Simulation summary

## Au2Ag in Pnma
LDA results
electronic DOS in a window of about ±0.4 eV centered on the Fermi energy: 0.279 states/eV per atom

## SrCuGaSi2 in I-4m2, neutral antisite copper on the silicon sublattice, 25-atom cell, from the pure elements
r2SCAN+D4 results
E_form: 0.00 eV

## In4Al2P5As in Pmm2, Ga substituting for Al (site 1 of 2), 1 in 4
r²SCAN results
substitution energy E_sub: 0.51 eV

## AlB2-type MgB2, (10-11) slab, 10.6 Å film
LDA results
electronic DOS in a window of about ±0.2 eV centered on the Fermi energy: 0.261 states/eV per atom